formula; case; functional; remark; result
amorphous SiO2 surface bearing 4.1 OH per square nanometer; etch step (*O)3SiF + CH3F(g) → (*O)2SiF2 + *OCH3 (CH3F breaking the Si-O back bond), central Si with r(Si–F) = 1.58 Å and r(Si–O) = 1.60, 1.61, 1.63 Å before reaction, scissile bond 1.63 Å, A_cell = 1.45 nm²; r²SCAN+rVV10; "one patch of a glass that a learned potential made; one site of one small amorphous model; the reference surface relaxed to a lower form; the surface is metastable, as it has a lower form"; outward supercell dipole with surface-bound products minus that of the starting surface -0.07 e Å
H-covered Si(111); "reaction BCl3(g) + H* → BCl2* + HCl(g) (exchange with a surface group; the two bonds swap partners) at a surface Si atom, 1.15 nm² cell"; r²SCAN+rVV10; -; "outward dipole moment of the cell at the transition state relative to the unreacted surface -0.31 e Å; Hirshfeld net atomic charge of the reacting silicon in the activated complex 0.05 e; Hirshfeld net atomic charge of the reacting hydrogen in the activated complex 0.01 e; Hirshfeld net atomic charge of the reacting boron in the activated complex 0.07 e; Hirshfeld net atomic charge of the reacting chlorine in the activated complex -0.08 e; Δμ_⊥ per cell after the step vs. the surface before it (positive outward, any gas product removed) -0.07 e Å"
β-Si3N4(10-10) with 4.5 NH2 and 4.5 NH per nm²; etch step (*N)3Si(NH2) + HF(g) → (*N)3SiF + NH3(g) (HF replacing NH2), 1.32 nm² cell; r²SCAN+rVV10; the saddle covers only a later part of the step; outward dipole moment of the cell at the TS relative to the unreacted surface 0.29 e Å
Ge(100)-(2×1), with one Cl on each dimer atom; etch step (*Ge)2(*GeCl)GeCl + Br2(g) → (*Ge)2GeBrCl + *GeBrCl (Br2 breaking the Ge-Ge dimer bond), 1.28 nm² cell; r²SCAN+rVV10; -; outward supercell dipole with surface-bound products minus that of the starting surface 0.06 e Å
clean Si(001)-2×1, strained by +1.5% in its plane; neutral C atom on Si's site, simulation cell of area 2.44 nm²; r²SCAN+rVV10; -; "change in the cell's outward dipole (with C in the top atomic layer, from the slab with C in the ninth atomic layer) 0.08 e Å; change in the cell's outward dipole (with C in the second atomic layer, from the slab with C in the ninth atomic layer) -0.01 e Å; change in the cell's outward dipole (with C in the third atomic layer (between the dimer rows), from the slab with C in the ninth atomic layer) -0.01 e Å; change in the cell's outward dipole (with C in the third atomic layer (under a dimer row), from the slab with C in the ninth atomic layer) -0.01 e Å; change in the cell's outward dipole (with C in the fourth atomic layer (between the dimer rows), from the slab with C in the ninth atomic layer) -0.02 e Å; change in the cell's outward dipole (with C in the fourth atomic layer (under a dimer row), from the slab with C in the ninth atomic layer) 0.03 e Å"